First-principles data

Compound & Case & Method & Remark & Result \\
\hline
isolated GaN(10$\bar{1}$0) slab of 6 cation planes built from the P6_3mc wurtzite phase & 2×1 cell, bare, doped with 1 Al for Ga per 33 Å² cell, dopants in the outermost cation layer & LDA on r2SCAN+rVV10 geometries & not checked against measurements & solution energy (taking up wurtzite AlN and giving off wurtzite GaN) -0.034 eV per Al; doping-induced change in the vacuum level difference (dopant-side surface minus opposite surface) -0.09 eV \\
free-standing rutile (P42/mnm) TiO$_{2}$(110) slab with 6 cation layers & 2×1 cell, bare, doped with 1 Al for Ti and 1 interstitial H per 38 Å² cell, dopants in the outermost cation layer & one-shot HSE06 on r2SCAN+rVV10 orbitals and geometries & not checked against measurements & solution energy (taking up corundum and H2O and giving off rutile TiO2) -0.012 eV per Al \\